corundum (Al$_2$O$_3$), interstitial Ta, M$_{tot}$ = 2 μ_B at q = +1, M$_{tot}$ = 1 μ_B at q = 0 by HSE06 => donor level (0/+1) above E$_v$ 6.98 eV, donor level (0/+1) below E$_c$ 1.13 eV
the reaction Rh(cyclo[C(CH2)CHCHCHCH])* → Rh* + cyclo[C(CH2)CHCHCHCH]* on Rh(100) by RPBE//rev-vdW-DF2 (remark: an adsorbate's ring lies on the surface, and has nearly left its metal) => E$_a$ from the adsorbed reactant 0.75 eV
the aqueous cleavage of the Si-Si bond of SiH-Si at a corner of a ten-atom cage cut from silicon and capped with H, as on a (111) face (a cluster model of silicon) by OH⁻, 3 further explicit waters, etchant at 1 mol/L, associative path by ωB97M-V/C-PCM//B3LYP-D4 (remark: this method missed its lab check) => reactant-complex free energy at 25 °C, referenced to the free reactants 38.4 kJ mol⁻¹, first transition-state free energy referenced to the reactants at infinite separation (silicon–oxygen bond formation, 25 °C) 54.5 kJ mol⁻¹, relative free energy ΔG of the adduct IM1 at 25 °C (separated reactants taken as zero) 23.6 kJ mol⁻¹, Gibbs free energy of the second intermediate (bond cleaved, new group on the central atom) relative to the separated reactants at 25 °C 18.1 kJ mol⁻¹, TS3 free energy referenced to the free reactants (H transfer, 25 °C) 47.9 kJ mol⁻¹, Gibbs free energy change from the separated reactants to the product complex at 25 °C -47.1 kJ mol⁻¹
Al(CH$_3$)$_3$Cl(ads) on Ni$_2$Al$_3$(10$\bar{1}$1) with Al termination by rev-vdW-DF2 (remark: this method missed its lab check; some starts fell apart, so it may be short-lived) => E$_f$ (vs. Al(s), CH$_4$(g), HCl(g), H$_2$(g)) -0.91 eV
gaseous As(NMe2), name: (dimethylamido)arsenic by binary-encounter-Bethe (BEB) theory on G0W0 levels//ωB97X-D3(BJ) (remark: not checked against measurements; a ground state's spin is unsure) => total electron-impact ionization cross section at 8 eV 0.132 Å², total electron-impact ionization cross section at 10 eV 0.734 Å², total electron-impact ionization cross section at 12 eV 1.59 Å², total electron-impact ionization cross section at 15 eV 3.02 Å², total electron-impact ionization cross section at 20 eV 5.83 Å², total electron-impact ionization cross section at 30 eV 9.70 Å²
adsorbate-free In$_2$O$_3$(111) (bixbyite), ligand transfer O* + COF2 → O-COF* + F*, which hands F to a top In atom (originally bonded to 5 O), in-plane supercell area: 1.78 nm2 by rev-vdW-DF2//r2SCAN+rVV10 (remark: not checked against measurements; a barrierless path may exist; a higher saddle may lie on the way; the saddle covers only a later part of the step) => reaction barrier with respect to the adsorbed reactant 0.04 eV, ΔE$_{TS}$ (relative to the separated reactants) -0.99 eV
1T-HfS$_2$ (P$\bar{3}$m1), Si incorporated on the S sublattice by r2SCAN+rVV10 with HSE06 band edges (remark: a charge may not be stable) => acceptor level (-1/0) above E$_v$ 1.43 eV, acceptor level (-1/0) below E$_c$ 0.43 eV, double acceptor level (-2/-1) above E$_v$ 1.60 eV, double acceptor level (-2/-1) below E$_c$ 0.25 eV
Ca-doped tetragonal (P42/nmc) ZrO$_2$ with Ca on 6.25% of cation sites and compensating vacancies on 3.12% of O sites, film constrained in plane to the (111) net of the polar phase, biaxially strained by +2%, own lowest-energy orientation, alloy modeled by one Zr$_{30}$Ca$_2$O$_{62}$ SQS by HSE06 on r2SCAN+rVV10 geometries (remark: the same calculation in r2SCAN+rVV10 missed its lab check; the tetragonal cell is distorted, and is tetragonal only on average) => E$_{rel}$ (reference: monoclinic film) -41.3 meV per formula unit